Calculated properties

WC predicts that InCu4Sn (F-43m) has an electronic density of states near the Fermi level (within about 0.2 eV) of 0.234 states/eV per atom.
MACE-MPA-0 (machine-learned potential) gives V<sub>4</sub>InAlC<sub>2</sub> (P-6m2) an average volume per atom of 12.7 Å³/atom.
PET-OMat-S (machine-learned potential) gives Hf8Co2MgAg (I4/mmm) a compression modulus of 106 GPa.
LAK predicts that Ge<sub>2</sub>BiInTe<sub>5</sub> (Cm) has a calculated E<sub>gap</sub> of 0.34 eV.
LAK predicts that Ni<sub>3</sub>SnN (Pm-3m) has an average volume per atom of 12.2 Å³/atom.
r2SCAN+D3(BJ) predicts that vacancy-ordered double perovskite Rb<sub>2</sub>SeBr<sub>6</sub> (Fm-3m) (remark: doubtful: it includes the strain energy of another functional's geometry) has an E<sub>f</sub> of -1.25 eV atom⁻¹.
HSE06 hybrid DFT predicts that La<sub>2</sub>CuSi (Pmmm) has a Debye characteristic temperature from elastic data of 222.5 K.
GGA-PBEsol gives Cs<sub>2</sub>HgTe (Fm-3m) (remark: without LO-TO splitting) a highest-frequency Γ mode without LO–TO splitting of 74 1/cm.
r2SCAN meta-GGA predicts that Pd2In3 (P-3m1) (+1% uniaxial strain along [11-20]) has a frequency of the lowest Γ-point optical mode (negative values denote imaginary frequencies) of 89.33 1/cm.
r2SCAN+D3(BJ) predicts that HfNbSe<sub>4</sub> (P2/m) (remark: without LO-TO splitting) has a highest-frequency Γ mode without LO–TO splitting of 273 1/cm.
EAM (force field) gives CuPt<sub>3</sub>Al<sub>8</sub> (Pm-3m) a second-order elastic constant C<sub>11</sub> of 114.1 GPa, a second-order elastic constant C<sub>12</sub> of 83.14 GPa and a second-order elastic constant C<sub>44</sub> of -12.24 GPa.
evGW@r2SCAN predicts that La<sub>2</sub>ZnPdO<sub>6</sub> (R-3) has a calculated smallest valence-to-conduction band gap at the same k-point of 3.590 eV.
SevenNet-l3i5 (machine-learned potential) gives VCrIr<sub>3</sub>Mn<sub>3</sub> (P-6m2) (ε_[11-20] = +2%, uniaxial) a frequency of the lowest Γ-point optical mode (negative values denote imaginary frequencies) of -40.44 1/cm.
HSE06 hybrid DFT predicts that Mo<sub>3</sub>WO<sub>8</sub> (Pm-3m) has an average volume per atom of 9.8 Å³/atom.
PET-OMat-S (machine-learned potential) predicts that Pt6Si3Ge (C2/m) has a compression modulus of 190 GPa.
evGW@r2SCAN predicts that In<sub>2</sub>Al<sub>3</sub>As<sub>2</sub>Sb<sub>3</sub> (R3m) ((0001) in-plane biaxial strain of -1.5%) has a calculated smallest valence-to-conduction band gap at the same k-point of 1.292 eV.
HSE06 hybrid DFT gives Li<sub>2</sub>SiF<sub>6</sub> (P-31m) a calculated E<sub>gap</sub> of 11.21 eV.
r2SCAN meta-GGA predicts that Sc4AlGa3 (Cm) has a D<sub>calc</sub> of 4.373 g cm⁻³, a lattice constant b of 8.212 Å, a c lattice constant of 5.596 Å, a cell angle beta (conventional cell) of 108.9 deg, an average distance from Ga to its 9 nearest neighbors of 2.837 Å and an average distance from Al to its 9 nearest neighbors of 2.841 Å.
r2SCAN meta-GGA predicts that NaIn<sub>3</sub>As<sub>2</sub>Te<sub>2</sub> (P-4m2) has a conduction-band effective mass of 0.08 mₑ.
GGA-PBEsol gives CaTlSbBr<sub>2</sub>Cl<sub>4</sub> (C2) (uniaxially strained by +3% along [001], zero transverse strain) a frequency of the lowest Γ-point optical mode (negative values denote imaginary frequencies) of 26.43 1/cm, a ⟨ε<sub>∞</sub>⟩ of 3.754 and a directionally averaged long-wavelength refractive index of 1.938.
PBEsol+D3(BJ) gives BaMg<sub>4</sub>Ge<sub>2</sub>Si (P4/mmm) (remark: doubtful: it includes the strain energy of another functional's geometry) an E<sub>f</sub> of -0.41 eV atom⁻¹.
DFT-LDA predicts that Sc<sub>2</sub>RhAu (P4/mmm) has an E<sub>f</sub> of -0.91 eV atom⁻¹.
r2SCAN meta-GGA gives AgHg<sub>2</sub>AlSe<sub>4</sub> (I-42m) (remark: without LO-TO splitting) a highest-frequency Γ mode without LO–TO splitting of 342 1/cm.
r2SCAN+D3(BJ) predicts that PtSnTe<sub>3</sub>S (P3m1) (uniaxially strained by +1% along [11-20], zero transverse strain) has an electronic density of states near the Fermi level (within about 0.2 eV) of 0.342 states/eV per atom, an energy relative to the unstrained structure of 0.815 meV atom⁻¹ and a longitudinal stress in uniaxial tension (+) or compression (−) of 1.068 GPa.